Simulation summary

| Crystal | Space group | Case | Theory | Remark | Fraction of the adsorbate-free film's ballistic conductance along the same lattice direction |
|---|---|---|---|---|---|
| TaN | P-6m2 | free-standing 1.3 nm thick (0001) film, 9 atomic layers, both faces Ta-terminated, with 6.7 H atoms/nm² adsorbed in an ordered layer on the top face, 300 K, current along [11-20] | PBEsol on rescaled r2SCAN geometries | not checked against measurements; a slightly lower magnetic state may exist; for the clean film: functionals differ widely on its moments | 0.624 |
| TaP | No. 109 | self-supporting film (orientation (001), thickness 1.14 nm), thickness: 8 atomic layers, termination: asymmetric (Ta on top), top-side adsorbate: ordered N at 9 atoms/nm², temperature: 300 K, transport axis: in-plane <100> with the higher conductance | RPBE on rescaled r2SCAN geometries | not checked against measurements; for the clean film: functionals differ widely on its moments | 0.821 |
| TaAs | No. 109 | self-supporting film (orientation (001), thickness 1.17 nm), thickness: 8 atomic layers, termination: asymmetric (Ta on top), top-side adsorbate: ordered O at 8.4 atoms/nm², temperature: 300 K, transport axis: in-plane <100> with the higher conductance | r2SCAN | not checked against measurements; for the clean film: a lower magnetic state may have been missed; for the clean film: magnetic here, unlike the bulk, perhaps spuriously | 1.12 |